First-principles data

Within SCAN, GeSi4C7 in P-6 is found to have a computed band gap of 0.47 eV.